HfO2 (polar orthorhombic Pca2₁) doped with Lu on 6.25% of the cation sublattice and charge-balanced by vacancies on 1.56% of O sites, (111) film with εxx = εyy = -2% in the film plane, one Hf30Lu2O63 SQS supercell, all polar units switched together via the tetragonal phase by r2SCAN+rVV10 -> transition-state cell volume normalised by the number of cation sites 33.07 Å3, calculated band gap Eg (at the transition state) 4.32 eV
solid Lu(C9H15O2)3(bipy) (C9H15O2 has SMILES CC(C)C(=O)C=C([O-])C(C)C), molecular solid in P-1, primitive cell of 4 formula units, assumed to pack like the corresponding erbium compound by rev-vdW-DF2 -> mean Lu–O bond distance 2.263 Å, mean Lu–N bond distance 2.516 Å, shortest O···H contact between neighbouring molecules 2.33 Å, shortest C···H contact between neighbouring molecules 2.64 Å, smallest intermolecular H–H separation 2.13 Å, shortest Lu···C contact between neighbouring molecules 4.20 Å
In dangling-bond defect (two In–P back bonds, one In–O) in the interfacial region of Al2O3 on In-terminated InP(001), 0.4 Å into the InP from interface 2, the lower cation-terminated (001) face of InP against Al2O3, total charge 0, reaction: In-H → H in one of that atom's back bonds by DFT-r2SCAN (remark: one path at one site in one model; the bonds that change differ from those named; the products have a lower arrangement; not checked against measurements) -> energy of the transition state relative to the final state 0.91 eV, energy of the final state relative to the initial state 0.29 eV
intragranular diffusion of Al in bulk Cu by RPBE+D4 (remark: the same calculation in r2SCAN missed its lab check) -> energy barrier for migration of the pair formed by Al on a Cu site and a Cu vacancy 0.78 eV
AlH(CH3)2* → AlH(CH3)* + CH3* on F-precovered, Al-terminated RuAl(100) (13.0 F/nm²), simulation cell of 1.07 nm² in the surface plane by RPBE//rev-vdW-DF2 (remark: a bond is so stretched that an adsorbate may be little more than its pieces; the layer rearranges into a higher form than its reference, and a lower one may exist; the surface itself rearranges; the barrier may be too high, as the path starts above the reactants' lowest state; the saddle has no imaginary mode on a rigid slab; the saddle is mainly another motion than the bond's breaking) -> ETS − E(separately adsorbed products) 2.98 eV
Ta(110) (clean surface), ordered monolayer of the carboxylic acid C7H5F9O2 (R-COOH → RCOO* + ½ H2, R = 1H,1H,2H,2H-perfluorohexyl), packing density 3.26 molecules/nm², 1 per supercell by r2SCAN+rVV10 on rev-vdW-DF2 geometries (remark: this kind of calculation missed its lab check; such changes were mostly too negative; a carboxylate has bent over, and binds through its carbon too) -> work function difference (coated minus uncoated) 0.23 eV
Zn diffusion within the Σ5 symmetric tilt grain boundary with (310) boundary plane and [001] tilt axis in fcc Rh by DFT-PBEsol (remark: the same calculation in r2SCAN missed its lab check) -> segregation energy from the Rh lattice interior, most stable bulk site as reference (negative = stable segregation) -0.20 eV
gallium zinc oxide (amorphous, 5 Ga per 1 Zn), H atom (of a hydroxyl; nearest O at 1.005 and 1.61 Å; its O has Ga at 1.96 Å (which has 5 O), Ga at 1.97 Å (5 O)) at interstitial H (charge +1; as a hydroxyl; nearest metals Ga at 2.3 Å, Ga at 2.4 Å, Ga at 2.5 Å, Ga at 2.6 Å and Ga at 3.4 Å) by DFT-r2SCAN (remark: such values missed their lab check, which had only other elements; a learned potential made the glass; includes a lasting rearrangement of the glass) -> nuclear quadrupole coupling constant C_Q of ²H 0.178 MHz, asymmetry parameter of the nuclear quadrupole interaction 0.19
otherwise H-terminated Si(110), reaction SnH3* + H* → SnH2* + H2(g) (elimination from an adsorbed fragment; the group's H leaves with the other site's H) at two bonded surface atoms (Si-SnH3 and Si-H), periodic cell with a 1.25 nm² cross section by transition-state theory on HSE06-D3(BJ)//r2SCAN+rVV10 (remark: not checked against measurements) -> log10 of the barrier-crossing rate constant (k in s⁻¹) at 400 °C -0.9, log10 of the barrier-crossing rate constant (k in s⁻¹) at 600 °C 2.4, log10 of the barrier-crossing rate constant (k in s⁻¹) at 800 °C 4.5, log10 of the barrier-crossing rate constant (k in s⁻¹) at 1000 °C 5.9
CNb (space group Fm-3m), osmium diffusing by the vacancy mechanism, Nb-site substitutional–vacancy pair, vacancy also on the Nb site by optB86b-vdW on r2SCAN geometries (remark: not checked against measurements) -> solute–vacancy binding energy (positive = attractive) 0.29 eV
In-Ga-Zn oxide (amorphous, 2:3:1 metal atomic ratio), Ga atom (bonded to 4 O; 3.26 Å from the defect) at an O vacancy (charge +2; the missing O was bonded to 1 In and 2 Ga; nearest metals In at 1.9 Å, Ga at 2.5 Å, Ga at 2.6 Å, Ga at 3.0 Å and Ga at 3.3 Å) by DFT-r2SCAN (remark: such values missed their lab check; a learned potential made the glass) -> C_Q(⁷¹Ga) 13.6 MHz, asymmetry parameter of the nuclear quadrupole interaction 0.81
clean monoclinic ZrO2(-111), ordered monolayer of the carboxylic acid C7H5F9O2 (R-COOH → RCOO* + H*, R = 1H,1H,2H,2H-perfluorohexyl, H* on a surface anion), packing density 3.38 molecules/nm², 3 per supercell by rev-vdW-DF2 (remark: this kind of calculation missed its lab check) -> ML thickness (top atom of uncoated substrate to top atom of film, leaving out H) 8.8 Å